Simulation summary

Compound  Space group  System  Functional  Remark  Result  experiment
TiO2(B)  -  neutral vacant O site (site 2 of 4), 36-site supercell, μ_O at the O-rich limit  DFT-PBE  -  formation energy 4.9 eV  -
GeSi3  P-4m2  P substituting for Si (next to 4 Si), 1 in 24  DFT-r2SCAN  -  substitution energy 0.4 eV  -
Au2CuSn3  R-3c  In substituting for Au, 25% In  DFT-PBEsol  -  density of states within about 0.4 eV of the Fermi level 0.387 states/eV per atom  -
Li2TaNbO6  R3  neutral vacant Ta site, 40-atom supercell, elemental reference states  DFT-PBEsol  -  formation energy 17.0 eV  -
rock-salt HfN  -  neutral vacant Hf site, 32-atom supercell  DFT-PBE  -  density of states within about 0.4 eV of the Fermi level 0.290 states/eV per atom  -
(100) InGa2As3 surface  Imm2  10.2 Å slab  DFT-PBEsol  -  electron affinity 4.2 eV  -
In2Al3Sb2As3  Cm  Si at the Sb position (next to 1 Al and 3 In), 1 out of 6  DFT-r2SCAN  doubtful  substitution energy 0.7 eV  -
(100) WGe2 surface  I4/mmm  5.0 Å slab  DFT-PBEsol  doubtful  density of states within about 0.2 eV of the Fermi level 0.508 states/eV per atom  -
Rb2Sb2Al2O7  P-3m1  -  DFT (LDA)  -  calculated band gap 3.5 eV  -
(110) CdTe surface  -  13.9 Å slab  DFT-PBEsol  -  calculated smallest direct gap 1.220 eV  bulk CdTe (F-43m): band gap = 1.56 eV (bulk)
(100) tetragonal BaFe2As2 surface  -  5.9 Å slab  DFT-PBEsol  doubtful  surface energy 1.5 J/m2  -
CdI2-type NiTe2  -  neutral Ni-on-Te antisite defect, 27-site supercell, μ_Ni at the Ni-rich limit  SevenNet-l3i5 (machine-learned potential)  doubtful: it includes the strain energy of another functional's geometry  formation energy 1.3 eV  -
(10-10) 2H-SiC surface  P6_3mc  H-terminated 10.7 Å slab  DFT-PBE  -  electron affinity 2.2 eV  -
HfSnO4  P21/c  (001) surface, 8.0 Å film  DFT (LDA)  -  electron affinity 4.7 eV  -
(110) MgCdSe2 surface  I-42d  12.7 Å slab  MACE-MPA-0 (machine-learned potential)  -  surface energy 0.4 J/m2  -
(100) trirutile MgTa2O6 surface  -  9.5 Å slab  DFT (LDA)  doubtful: it includes the strain energy of another functional's geometry  surface energy 1.5 J/m2  -
SiGe  P3m1  C substituting for Ge (next to 3 Ge and 1 Si), 1 in 27  DFT-PBE  -  lattice constant a 3.942 Å; lattice constant c 9.620 Å; mean distance from the doped site to its 4 nearest neighbours 2.079 Å; change in volume per atom -2.341 %  -
(101) Bi2O2Se surface  I4/mmm  3.7 Å slab  HSE06@PBE  -  electron affinity 3.3 eV  -
(001) B1 CsI surface  -  7.8 Å slab  DFT (LDA)  -  electron affinity 1.7 eV  CsI (Pm-3m): electron affinity = 0.1 eV
(001) TiN surface  -  14.9 Å slab  DFT-PBE  -  work function 2.9 eV  TiN (Fm-3m): work function = 4.6 eV
Pb5S3Te2  R-3m  -  PET-MAD-S 1.6 (machine-learned potential)  -  lowest optical phonon at the zone centre (negative if imaginary) 27.33 cm⁻¹  -
Pt3SSe5  Cm  -  DFT-r2SCAN  doubtful: the average over energy may be far from the value at the Fermi level itself, and can even change the other way  density of states within about 0.4 eV of the Fermi level 0.165 states/eV per atom  -
Li2HCl  R-3m  (10-10) surface, 4.8 Å film  PBE+D3(BJ)  -  electron affinity 1.5 eV  -
CdCu2  I4/mmm  (110) surface, 6.5 Å film  DFT-PBE  -  density of states within about 0.2 eV of the Fermi level 0.419 states/eV per atom  -
HfZrTiN3  P3m1  -  DFT (LDA)  -  density of states within about 0.4 eV of the Fermi level 0.336 states/eV per atom  -
(110) LiCrRu2 surface  Fm-3m  10.3 Å slab  DFT (LDA)  doubtful  work function 4.1 eV  -
monoclinic WP2  -  -  DFT-PBE  -  density of states within about 0.2 eV of the Fermi level 0.300 states/eV per atom  -
(110) α-WB surface  I4_1/amd  4.4 Å slab  DFT-PBE  -  work function 4.7 eV  -
NaLiTa2O6  R3  -  r²SCAN+D3(BJ)  -  electron effective mass 2.52 m_e  -
(001) NaCl-type ScC surface  -  13.9 Å slab  DFT-r2SCAN  -  mean distance to the nearest neighbour 2.310 Å; distance between the film's outermost nuclei 11.64 Å; shortest distance between two atoms 2.297 Å  -
CoNiSi4  C2/m  -  DFT-PBEsol  -  shortest distance between two atoms 2.284 Å  -
1T-TiSe2  -  Ta at the Ti position, -3.6% (0001) epitaxial strain, dopant fraction 1/9  optB88-vdW  doubtful: it includes the strain energy of another functional's geometry  substitution energy 0.9 eV  -